Calculated properties

Compound; Case; Method; Remark; Transition level above valence band of amorphous Y2O3 (+1/-1) [eV]
interstitial H near the interface of amorphous Y2O3 on amorphous SiO2; 3.7 Å into the amorphous Y2O3 from interface 1, bonded to 1 O at charge +1, bonded to 3 Y at charge -1; TASK; "one site in one model; includes a wider rearrangement of the stack; its depth differs with its charge; the same calculation in HSE06 missed its lab check"; 2.37